{"compound": "ordered Mg₀.₅Cd₀.₅Te₀.₅Se₀.₅", "space_group": "Cc", "method": "r2SCAN+rVV10", "incompressibility [GPa]": 46}
{"compound": "MgRuIn₄", "space_group": "I4/mcm", "method": "DFT-r2SCAN", "Ru 4d orbital occupancy per atom": 7.7, "occupied Ru 4d band center relative to the Fermi level [eV]": -1.79, "In 5s orbital occupancy per atom": 1.2, "occupied In 5s band center relative to the Fermi level [eV]": -5.36, "In 5p orbital occupancy per atom": 2.1, "occupied In 5p band center relative to the Fermi level [eV]": -3.12}